optB88-vdW//r2SCAN+rVV10 predicts that tetrakis(ethylmethylamido)hafnium adsorbed on (2×1)-O/W(110) with 1/2 ML of O at 3-fold sites (1.13 nm² periodic slab model) (remark: not checked against measurements; crowded by its periodic images) has a molecular adsorption energy (negative if bound) of -2.48 eV.
rev-vdW-DF2//r2SCAN+rVV10 predicts that tetrakis(dimethylamido)hafnium adsorbed on a full inhibitor layer of diethyl sulfide (bound by Et2S → C2H5S* + C2H5*; 2.5 per nm²) on bare Ru(0001) (1.57 nm² cell) (remark: not checked against measurements) has a molecular adsorption energy (negative if bound) of -0.74 eV.
HSE06-D3(BJ)//r2SCAN+rVV10 predicts that NH3 adsorbed on a full inhibitor layer of bis(dimethylamino)dimethylsilane (bound by SiMe2(NMe2)2 + H* → SiC4H12N* + C2H7N; 0.7 per nm²) on SiOCH model surface of methylated a-SiO$_2$ (2.8 Si-CH$_3$/nm², 1.4 OH/nm²) (1.45 nm² periodic slab model) (remark: r2SCAN+rVV10 missed its lab check on layers' densities and losses; one patch of a glass that a learned potential made; the slab may have a lower form) has a molecular adsorption energy (negative if bound) of -0.36 eV.
r2SCAN+rVV10 gives tetrakis(tert-butoxo)hafnium adsorbed on a full inhibitor layer of acetic acid (bound by AcOH + OH* → C2H3O2* + H2O; 6.7 per nm²) on amorphous HfO2 with 6.7 OH per nm² (1.19 nm² cell) (remark: not checked against measurements; crowded by its periodic images; one patch of a glass that a learned potential made) a molecular adsorption energy (negative if bound) of -1.30 eV.
r2SCAN+rVV10 predicts that (dimethylamino)dimethyl(octyl)silane adsorbed on clean copper (111) surface (1.48 nm² periodic slab model) (remark: crowded by its periodic images) has a molecular adsorption energy (negative if bound) of -1.82 eV.
RPBE//r2SCAN+rVV10 gives acetone adsorbed on clean molybdenum (110) surface (1.12 nm² periodic slab model) (remark: not checked against measurements; the adsorbed molecule has a nearly broken bond) a molecular adsorption energy (negative if bound) of -0.68 eV.
r2SCAN+rVV10 predicts that Hf(NO3)4 adsorbed on TiN(111) with a full monolayer of O at the next-layer N lattice sites and 1/3 ML H bonded to O (0.93 nm² periodic slab model) (remark: not checked against measurements; includes a rearrangement of the surface) has a molecular adsorption energy (negative if bound) of -1.91 eV.
optB88-vdW//r2SCAN+rVV10 gives (cyclopentadienyl)tris(dimethylamido)hafnium adsorbed on a full inhibitor layer of butylamine (bound by BuNH2 → C4H11N*; 1.7 per nm²) on non-crystalline Si$_3$N$_4$ with 4.3 surface NH$_2$ and 4.3 surface NH per square nanometer (1.16 nm² periodic slab model) (remark: not checked against measurements; one patch of a glass that a learned potential made; the slab has a lower form) a molecular adsorption energy (negative if bound) of -1.35 eV.